Computed values

GGA-PBEsol gives a film, in (110) orientation, of Ta-Rh compound Ta8Rh (approx. thickness 14 Å, V instead of the outermost Ta) a mean distance to the nearest neighbour of 2.633 Å, a height between the outermost atoms of 10.86 Å and a distance from a replaced site to the nearest atom of the rest of the film of 2.488 Å. r²SCAN gives a (110) slab of Zr-In-Sn compound ZrInSn2 (P4/mmm) (5.5-Å-thick slab) a mean distance to the nearest neighbour of 2.995 Å, a distance between the film's outermost nuclei of 3.214 Å and a shortest distance between two atoms of 2.883 Å. r²SCAN predicts that a (10-11) slab of Pd-Ga-Al compound Pd6Ga8Al (R-3) (11.7-Å-thick slab) has a mean distance to the nearest neighbour of 2.500 Å, a distance between the film's outermost nuclei of 10.32 Å and a shortest distance between two atoms of 2.450 Å. r²SCAN gives a (110) slab of Ti-Fe-Pd compound Ti3Fe2Pd (P4/mmm) (4.1-Å-thick slab) a mean distance to the nearest neighbour of 2.414 Å, a distance between the film's outermost nuclei of 2.095 Å and a shortest distance between two atoms of 2.326 Å. r²SCAN gives the (100) surface of CaZnAl (Imm2) (4.5 Å film) a mean distance to the nearest neighbour of 2.735 Å, a distance between the film's outermost nuclei of 2.549 Å and a shortest distance between two atoms of 2.540 Å. r²SCAN predicts that a (11-20) slab of tantalum tungsten molybdenum phosphide Ta2WMoP4 (P-6m2) (4.9-Å-thick slab) has a mean distance to the nearest neighbour of 2.436 Å, a distance between the film's outermost nuclei of 3.657 Å and a shortest distance between two atoms of 2.303 Å. GGA-PBEsol gives a (110) slab of fergusonite gadolinium orthoniobate (9.6-Å-thick slab) a mean distance to the nearest neighbour of 1.947 Å, a distance between the film's outermost nuclei of 8.584 Å and a shortest distance between two atoms of 1.827 Å. HSE gives a (010) slab of GaAl4P4As (Cm) (7.8-Å-thick slab) a mean distance to the nearest neighbour of 2.340 Å, a distance between the film's outermost nuclei of 6.460 Å and a shortest distance between two atoms of 2.315 Å. r²SCAN predicts that a (010) slab of Ni-Cu-Al compound NiCu4Al2 (Cm) (7.1-Å-thick slab) has a mean distance to the nearest neighbour of 2.450 Å, a distance between the film's outermost nuclei of 5.519 Å and a shortest distance between two atoms of 2.364 Å. r²SCAN gives a (100) slab of Mg-Hf-Ga compound Mg2HfGa5 (I4/mmm) (4.0-Å-thick slab) a mean distance to the nearest neighbour of 2.758 Å, a distance between the film's outermost nuclei of 3.082 Å and a shortest distance between two atoms of 2.694 Å. GGA-PBEsol predicts that a (001) film of IrGeSe (about 14 Å thick (on the ordered crystal's own axes), with S for the outermost Se) has a mean distance to the nearest neighbour of 2.401 Å, a height between the outermost atoms of 12.37 Å and a distance from a replaced site to the nearest atom of the rest of the film of 2.334 Å. r²SCAN gives a (110) slab of Ti-Cu-Ga compound TiCu2Ga (Fm-3m) (6.3-Å-thick slab) a mean distance to the nearest neighbour of 2.568 Å, a distance between the film's outermost nuclei of 4.241 Å and a shortest distance between two atoms of 2.546 Å. r²SCAN predicts that a (11-20) slab of InAl2NAs2 (P3m1) (3.9-Å-thick slab) has a mean distance to the nearest neighbour of 2.160 Å, a distance between the film's outermost nuclei of 2.856 Å and a shortest distance between two atoms of 1.763 Å. HSE gives a (010) slab of magnesium lutetium titanium oxide MgLu2TiO6 (P2_1/c) (8.3-Å-thick slab) a mean distance to the nearest neighbour of 1.974 Å, a distance between the film's outermost nuclei of 7.312 Å and a shortest distance between two atoms of 1.807 Å. r2SCAN+D3(BJ) gives a sheet of Al2Si2P3Br3 (P31m) (2 layers) a mean distance to the nearest neighbour of 2.233 Å, a height between the outermost atoms of 11.24 Å and a mean spacing of the layers of 7.342 Å. r²SCAN gives a (0001) slab of La-Pd-Al compound La2Pd6Al (R-3m) (17.4-Å-thick slab) a mean distance to the nearest neighbour of 2.587 Å, a distance between the film's outermost nuclei of 15.17 Å and a shortest distance between two atoms of 2.463 Å. r²SCAN predicts that a (11-20) slab of Ni-In compound Ni2In3 (P-3m1) (8.7-Å-thick slab) has a mean distance to the nearest neighbour of 2.594 Å, a distance between the film's outermost nuclei of 6.850 Å and a shortest distance between two atoms of 2.554 Å. r²SCAN predicts that a (10-11) slab of Cu-Zn compound Cu6Zn (R-3) (4.2-Å-thick slab) has a mean distance to the nearest neighbour of 2.437 Å, a distance between the film's outermost nuclei of 3.287 Å and a shortest distance between two atoms of 2.413 Å. r²SCAN predicts that a (100) slab of gold bismuth sulfide Au5BiS4 (P-1) (4.0-Å-thick slab) has a mean distance to the nearest neighbour of 2.342 Å, a distance between the film's outermost nuclei of 3.307 Å and a shortest distance between two atoms of 2.285 Å. GGA-PBEsol predicts that a (10-10) film of ScCoGe (about 11 Å thick (on the ordered crystal's own axes), with Y for the outermost Sc) has a mean distance to the nearest neighbour of 2.514 Å, a height between the outermost atoms of 10.29 Å and a distance from a replaced site to the nearest atom of the rest of the film of 2.740 Å. r²SCAN gives a (110) slab of ordered Sr0.5Ca1.5Ge (Pmc2_1) (12.8-Å-thick slab) a mean distance to the nearest neighbour of 3.029 Å, a distance between the film's outermost nuclei of 11.88 Å and a shortest distance between two atoms of 2.947 Å. r²SCAN gives a (10-11) slab of tantalum cobalt germanide TaCo6Ge6 (P6/mmm) (3.7-Å-thick slab) a mean distance to the nearest neighbour of 2.302 Å, a distance between the film's outermost nuclei of 3.867 Å and a shortest distance between two atoms of 2.211 Å. r²SCAN predicts that a (110) slab of Sr-Ca-Au compound Sr2CaAu (Pnma) (9.4-Å-thick slab) has a mean distance to the nearest neighbour of 3.042 Å, a distance between the film's outermost nuclei of 7.967 Å and a shortest distance between two atoms of 2.919 Å. GGA-PBEsol predicts that a (010) slab of Ru-Co-Ni compound Ru3CoNi2 (Cm) (6.5-Å-thick slab) has a mean distance to the nearest neighbour of 2.444 Å, a distance between the film's outermost nuclei of 5.030 Å and a shortest distance between two atoms of 2.388 Å. r²SCAN predicts that the (010) surface of Fe2P2O7 (C2/m) (8.0 Å film) has a mean distance to the nearest neighbour of 1.604 Å, a distance between the film's outermost nuclei of 6.734 Å and a shortest distance between two atoms of 1.501 Å. r2SCAN+D3(BJ) predicts that a two-dimensional crystal of Hf2TaS4Se2 (C2/m) (3-layer) has a mean distance to the nearest neighbour of 2.526 Å, a height between the outermost atoms of 15.37 Å and a mean spacing of the layers of 6.052 Å. r²SCAN predicts that a (11-20) slab of Sr-Cu-Sn compound SrCu2Sn (R-3m) (6.7-Å-thick slab) has a mean distance to the nearest neighbour of 2.679 Å, a distance between the film's outermost nuclei of 4.675 Å and a shortest distance between two atoms of 2.545 Å. r²SCAN predicts that a (010) slab of Pd-Ag-Bi compound Pd6Ag5Bi (Cmmm) (18.7-Å-thick slab) has a mean distance to the nearest neighbour of 2.764 Å, a distance between the film's outermost nuclei of 17.47 Å and a shortest distance between two atoms of 2.705 Å. HSE predicts that the (100) surface of KTlSe2 (I4/mcm) (12.0 Å film) has a mean distance to the nearest neighbour of 2.867 Å, a distance between the film's outermost nuclei of 11.06 Å and a shortest distance between two atoms of 2.662 Å. HSE predicts that tantalum(V) oxide (C2/m) (remark: doubtful: two programs disagree under PBEsol) has a mean distance to the nearest neighbour of 1.870 Å, a lattice constant a of 8.614 Å and a lattice constant c of 5.887 Å. r²SCAN gives a (110) slab of TiNb2CN2 (I4/mmm) (6.5-Å-thick slab) a mean distance to the nearest neighbour of 2.104 Å, a distance between the film's outermost nuclei of 4.546 Å and a shortest distance between two atoms of 2.030 Å. GGA-PBEsol gives a (110) slab of hafnium iron platinum antimonide Hf2FePtSb2 (I-42d) (10.9-Å-thick slab) a mean distance to the nearest neighbour of 2.570 Å, a distance between the film's outermost nuclei of 9.239 Å and a shortest distance between two atoms of 2.442 Å.